Calculated properties

Crystal & Symmetry & Theory & Remark & Result \\
\hline
Ca$_2$Pd$_4$GaGe$_3$ & P$\bar{4}$m2 & r2SCAN meta-GGA & - & electrons per atom (filled shells, Ge 4s) 1.5; band centre from the Fermi level (filled shells, Ge 4s) -8.90 eV; electrons per atom (filled shells, Ge 4p) 3.1; band centre from the Fermi level (filled shells, Ge 4p) -3.20 eV \\
carbonyl sulfide & R3m & r2SCAN+rVV10 & - & energy above hull 162 meV/atom; cohesive energy 5.07 eV/atom; density 1.64 g/cm³ \\
Li$_2$PbThS$_4$ & P2/m & r2SCAN meta-GGA & - & energy of formation -1.5 eV per atom \\
CoAgAl$_2$ & P4/mmm & r2SCAN meta-GGA & - & shear modulus 67.5 GPa; Young's modulus 174 GPa; Poisson ratio 0.29; density 6.65 g/cm³; hydrostatic bulk modulus 133 GPa; universal anisotropy index 1.0 \\
Sr$_8$Rh$_3$NbO$_{16}$ & I$\bar{4}$2m & r2SCAN meta-GGA & - & magnetisation 0.060 T; spin polarisation at Fermi level -92 % \\
Ca3MgTe4 & Cmmm & r2SCAN+rVV10 & - & volume 30 Å³ per atom \\
Zr3SnS & Pnma & r2SCAN meta-GGA & - & mean Bader charge (Zr) 1.14 e; mean Bader charge (Sn) -1.69 e; mean Bader charge (S) -1.74 e \\
Fe$_2$Ni$_3$Rh & Cmmm & r2SCAN meta-GGA & - & net moment 1.5 μB per atom \\
6H-Ru₂HoBa₃O₉ & - & r2SCAN meta-GGA & 4f levels left out; 4f moments left out & gap slope with pressure 16.7 meV/GPa; calculated gap slope with log volume -2.23 eV; log moment slope with log volume 0.14; hydrostatic bulk modulus 133 GPa \\
Rb$_2$HgNp$_3$O$_{12}$ & C2/m & HSE06 hybrid DFT & - & calculated band gap 2.7 eV \\
Tl$_2$CuHgCl$_5$ & Cmc2$_1$ & r2SCAN+rVV10 & - & mean Bader basin volume (Tl) 29.0 Å³; mean Bader basin volume (Cu) 14.7 Å³; mean Bader basin volume (Hg) 20.1 Å³; mean Bader basin volume (Cl) 27.8 Å³ \\
MgGa2Sn2 & P4/mbm & r2SCAN meta-GGA & - & width of hyperbolic range 0.00 eV; mean interband ε2 from 800 to 2500 nm 88 \\